First-principles data

* Mg$_2$Ir$_5$AlB$_2$ [P4/mbm], (310) surface plane: r2SCAN surface energy per unit area 2.33 J/m²
* Ca$_6$ZrO$_8$ [Fm$\bar{3}$m], (100) surface plane: r2SCAN surface energy per unit area 0.83 J/m²
* Fe$_3$AlSi$_2$ [P4/mmm], (110) surface plane, without spin polarization: r2SCAN surface energy per unit area 2.45 J/m²
* Hf$_2$Ni$_3$Al$_5$ [Cmc2$_1$], (011) surface plane, without spin polarization: r2SCAN surface energy per unit area 2.04 J/m²
* LiNiBO$_3$ [P$\bar{6}$], (30$\bar{3}$2) surface plane: r2SCAN+U (remark: may be polar) surface energy per unit area 1.18 J/m²
* NbP [I4$_1$md], (105) surface plane: PBEsol surface energy per unit area 2.53 J/m²
* Zr$_5$C$_3$As$_2$ [R$\bar{3}$m], (01$\bar{1}$2) surface plane: PBEsol surface energy per unit area 1.64 J/m²
* MgPSe$_2$S [C2/m], (001) surface plane: r2SCAN+rVV10 surface energy per unit area 0.13 J/m²
* Bi$_2$PdO$_4$ [P4/ncc], (112) surface plane: r2SCAN surface energy per unit area 0.62 J/m²
* Y$_2$CuIn$_8$ [P4/mmm], (100) surface plane: r2SCAN surface energy per unit area 0.78 J/m²
* Mg$_{16}$S$_{15}$Cl [I$\bar{4}$3m], (110) surface plane: r2SCAN surface energy per unit area 0.58 J/m²
* Cs$_{16}$ClF$_{15}$ [Fm$\bar{3}$m], (100) surface plane: r2SCAN (remark: perhaps lowered by a distortion) surface energy per unit area 0.19 J/m²
* NbV$_5$C$_3$ [C2/m], (111) surface plane: r2SCAN+rVV10 surface energy per unit area 3.10 J/m²
* HgIn$_4$P$_4$S [R3m], (11$\bar{2}$0) surface plane: r2SCAN surface energy per unit area 0.62 J/m²
* CaAcIn [P6$_3$/mmc], (10$\bar{1}$3) surface plane: r2SCAN surface energy per unit area 0.85 J/m²
* Hf$_5$TaGe$_4$ [P4/m], (210) surface plane: r2SCAN surface energy per unit area 2.12 J/m²
* MnCoB3 [Cmcm], (151) surface: r2SCAN surface energy per unit area 2.10 J/m²
* CuAu$_2$AsO$_4$ [P1], (101) surface plane: r2SCAN surface energy per unit area 0.39 J/m²
* SrZn$_4$Te$_5$ [P3m1], (10$\bar{1}$1) surface plane: r2SCAN+rVV10 (remark: perhaps lowered by a distortion) surface energy per unit area 0.31 J/m²
* ScNi3 [Pm-3m], (100) surface: r2SCAN surface energy per unit area 2.16 J/m²
* Cs3GeTe3 [C2/c], (100) surface: r2SCAN+rVV10 surface energy per unit area 0.28 J/m²
* ordered Ta$_3$W$_{1.5}$Mo$_{0.5}$ [P2$_1$/m], (010) surface plane: r2SCAN surface energy per unit area 2.92 J/m²
* Lu$_3$Ir$_3$Ga$_8$ [Immm], (011) surface plane: r2SCAN surface energy per unit area 1.36 J/m²
* Zr$_5$In$_3$Si [P6$_3$/mcm], (10$\bar{1}$0) surface plane: r2SCAN+rVV10 surface energy per unit area 1.67 J/m²